Computed values

According to PET-OMat corrected by r2SCAN, by classical dynamics, trigonal NaCaErF6 (#143) (element: Na, temperature: 600, vacancies: 2) has a log ionic conductivity of Na (or its upper limit) at 600 K with 2% of its sites empty of -0.68 log₁₀ of S/cm and an activation energy of Na's diffusion with 2% of its sites empty, in dynamics under a potential corrected by DFT of -0.11 eV.